Simulation summary

| compound | space group | theory | average DOS within approximately ±0.4 eV of the Fermi level [states/eV per atom] | shear modulus (VRH average) [GPa] | VRH Young's modulus [GPa] | highest zone-center phonon frequency of the computed cell [cm⁻¹] | ν_H | longitudinal sound velocity v_l (polycrystalline) [km s⁻¹] |
|---|---|---|---|---|---|---|---|---|
| Nb2WGe6 | C222 | PBEsol | 0.354 | 121.2 | 293.3 | 270.7 | 0.210 | 5.876 |